According to r²SCAN+rVV10, amorphous Si51Ti25La18Zr6 oxide (remark: a learned potential made the glass) has a ρ of 3.686 g cm⁻³, an E of 80.4 GPa, an average cation coordination number of 4.99, an average bond length of 1.968 Å and a per-atom formation energy of -3.24 eV/atom.